Simulation summary

1. rhombohedral CsRbSn$_{2}$O$_{3}$ (space group R-3m): HSE06 electron effective mass 0.34 m₀
2. orthorhombic SrCuO$_{2}$, at 5 GPa: r²SCAN D(E) averaged from about 0.2 eV below to about 0.2 eV above E$_{F}$ 0.166 states/eV per atom
3. rhombohedral ordered PbZnS$_{1.5}$Se$_{0.5}$ (space group R3m): GGA-PBEsol cell parameter a 3.858 Å, unit-cell parameter c 39.44 Å, crystal density 7.060 g/cm3, average distance from each atom to its closest neighbor 2.641 Å
4. Nb6InGa (space group Pm-3), -1.2% uniaxial strain along [111]: r²SCAN (remark: doubtful: the cells may differ in a second way, such as a distortion that only some of them made, so their differences needn't come from the stated change) shortest Nb nearest-neighbour distance 2.547 Å, longest Nb bond length in the first coordination shell 3.267 Å
5. trigonal Cu$_{2}$Si$_{3}$ (space group P-3m1): MGGAC D(E) averaged from about 0.2 eV below to about 0.2 eV above E$_{F}$ 0.332 states/eV per atom
6. orthorhombic MgSc$_{3}$Rh$_{3}$Zn$_{2}$ (space group Amm2): GGA-PBEsol atomic volume 17 A^3/atom
7. cubic Ti$_{2}$Co (space group Fd-3m): GGA-PBEsol D(E) averaged from about 0.4 eV below to about 0.4 eV above E$_{F}$ 1.268 states/eV per atom
8. P (space group R-3m), -1.2% uniaxial strain along [0001]: vdW-DF2 strain-induced change in total energy 0.293 meV atom⁻¹, axial stress under uniaxial loading (tensile positive) -0.233 GPa
9. trigonal TaTi$_{2}$O$_{6}$ (space group P-31m), P-31m ordering, 67% unlike pairs: r²SCAN net magnetization 0.1 μB/atom
10. Al7InAs8 (space group P-3m1), on the lattice of Al7InP8: r²SCAN spectral reflectance at 589 nm 49.67 %, refractive index n (λ = 589 nm) 5.312, optical constant k at λ = 589 nm 1.540, refractive index n (λ = 193 nm) 1.329, optical constant k at λ = 193 nm 3.211
11. Co2O (space group Pnnm): HSE06 calculated band-gap energy 0.0 eV
12. tetragonal ordered InP$_{0.25}$Sb$_{0.75}$ (space group I-42m): LAK heat of formation -0.3 eV atom⁻¹
13. orthorhombic Be$_{2}$CuScTe$_{4}$ (space group Fmm2): GGA-PBEsol atomic volume 26 A^3/atom
14. triclinic CuAgCdGeSe$_{2}$Te$_{2}$ (space group P1), uniaxially strained by -1% along [010]: WC (remark: doubtful: the gap is so narrow that the bands may be crossed or inverted) calculated band-gap energy 0.0 eV
15. hexagonal ordered Hf$_{0.25}$Zr$_{0.75}$P (space group P-6m2), P-6m2 ordering, 20% unlike pairs: GGA-PBEsol atomic volume 18 A^3/atom
16. W3S2Te4 (space group P3m1): LDA calculated band-gap energy 0.0 eV